compound	space group	case	theory	result
Fe2O(NO3)4	C2	(001) slab	r2SCAN+U+rVV10	surface formation energy 0.24 J m⁻²
ZnBeS2	I-42d	(102) slab	r²SCAN	surface formation energy 0.60 J m⁻²
Sr2TaN3	C2/c	neutral N vacancy	r2SCAN+rVV10	change in net spin moment caused by a single vacancy 1 μ_B
ZrV17B36	P6/mmm	-	r²SCAN	mass per unit volume 5.23 g/cc; signed distance to the hull of all other phases (positive above) 25 meV atom⁻¹; cohesive energy per atom 6.45 eV atom⁻¹; total density of states (TDOS) at EF 0.40 per eV per atom
Nb4SiSb4	I4/m	-	LDA	ΔHf -0.25 eV atom⁻¹
AgTa3V2O13	R-3c	-	HSE06	theoretical Eg 3.55 eV
Na3Ge3SbSi2O14	P321	(20-21) slab	r²SCAN	surface formation energy 1.32 J m⁻²
Th2NS	R-3m	(10-17) slab	r²SCAN	surface formation energy 1.28 J m⁻²
Ba4ZrSe6	R-3c	-	r²SCAN	bulk modulus B0 41 GPa
In2Ti3N4	P-3m1	-	LDA	cell volume per atom 12.3 A^3/atom
Na3B3C20	Pm-3n	-	r²SCAN	theoretical smallest direct band-gap energy Eg,dir 3.39 eV
MgBe2Te3	Cmc21	-	HSE06	theoretical smallest direct band-gap energy Eg,dir 3.35 eV
ZnH(OH)	Pnma	-	r²SCAN	theoretical smallest direct band-gap energy Eg,dir 4.02 eV
InSe	R-3m	-	r²SCAN	magnetic moment 0.00 Bohr magnetons per atom
GeSiS4	I-4	H interstitial defect	the study of a defect (r2SCAN, against HSE06's band edges, with one trapped carrier's self-interaction removed)	defect formation energy for a midgap Fermi level, minimized over the allowed atomic chemical potentials 1.29 eV
LiSr4SiS4	Pban	-	r²SCAN	cell volume per atom 26.5 A^3/atom
ScB3C3	R-3c	-	r²SCAN	mass per unit volume 2.62 g/cc; signed distance to the hull of all other phases (positive above) 94 meV atom⁻¹; cohesive energy per atom 6.80 eV atom⁻¹; total density of states (TDOS) at EF 0.09 per eV per atom
Sr5Bi3O12	P-1	-	r²SCAN	mass per unit volume 6.75 g/cc; signed distance to the hull of all other phases (positive above) 8 meV atom⁻¹; cohesive energy per atom 4.64 eV atom⁻¹; total density of states (TDOS) at EF 0.14 per eV per atom
PtSn3O8	Pmn21	-	r2SCAN+rVV10	cell volume per atom 11.7 A^3/atom
KTl3UO5	Cm	N dopant on an O site	r2SCAN, against HSE06's band edges	depth of the donor charge transition level from the CBM 2.30 eV; dopant acceptor level above the VBM 0.75 eV; deepest defect level measured from the nearest band edge 0.75 eV
BaNb2O6	Pbcn	-	r²SCAN	energy gain on self-trapping of an excess electron 0.62 eV; electron polaron level below the CBM 1.54 eV; Nb-centered electron polaron level depth 1.54 eV
CsMnSe2	P6222	-	r2SCAN+rVV10	cell volume per atom 32.3 A^3/atom
Nd2PmPa3O12	Fddd	-	r²SCAN	bulk modulus B0 204 GPa
Ba2ZnO2Te	P4/mmm	-	HSE06	cell volume per atom 22.1 A^3/atom